First-principles data

AgCuRhO4 (No. 74) by r²SCAN+U → electric field gradient V_zz at Rh 6.68 ×10²¹ V/m², Rh-site field-gradient asymmetry parameter 0.02
YScRh2 (No. 123) by r²SCAN → electric field gradient V_zz at Rh -2.34 ×10²¹ V/m², Rh-site field-gradient asymmetry parameter 0.79
LaMgNiGe2 (No. 129) by r²SCAN → electric field gradient V_zz at La 6.91 ×10²¹ V/m², La-site field-gradient asymmetry parameter 0.00, La quadrupolar coupling constant C_Q (absolute value) 34.4 MHz, max. NQR freq. (La) 7.38 MHz, electric field gradient V_zz at Mg -0.65 ×10²¹ V/m², Mg-site field-gradient asymmetry parameter 0.00
HgIn2Se3S (No. 1) by r²SCAN+rVV10 → electric field gradient V_zz at S -7.78 ×10²¹ V/m², S-site field-gradient asymmetry parameter 0.32, S quadrupolar coupling constant C_Q (absolute value) 13.1 MHz, max. NQR freq. (S) 6.64 MHz
Cu5ZnGe (No. 65) by r²SCAN → electric field gradient V_zz at Zn 7.34 ×10²¹ V/m², Zn-site field-gradient asymmetry parameter 0.55, Zn quadrupolar coupling constant C_Q (absolute value) 21.7 MHz, max. NQR freq. (Zn) 6.17 MHz, electric field gradient V_zz at Ge 6.72 ×10²¹ V/m², Ge-site field-gradient asymmetry parameter 0.45
Zr9Re4B (P63/mmc) by r²SCAN → electric field gradient V_zz at B -0.74 ×10²¹ V/m², B-site field-gradient asymmetry parameter 0.00, B quadrupolar coupling constant C_Q (absolute value) 0.723 MHz, max. NQR freq. (B) 0.361 MHz
CuMn5(PO4)4 (No. 4) by r²SCAN+U → electric field gradient V_zz at Cu -14.5 ×10²¹ V/m², Cu-site field-gradient asymmetry parameter 0.63, Cu quadrupolar coupling constant C_Q (absolute value) 77.1 MHz, max. NQR freq. (Cu) 41.1 MHz
Na2Mg3H8 (C2/m) by r²SCAN → electric field gradient V_zz at Na -0.39 ×10²¹ V/m², Na-site field-gradient asymmetry parameter 0.02, Na quadrupolar coupling constant C_Q (absolute value) 0.987 MHz, max. NQR freq. (Na) 0.494 MHz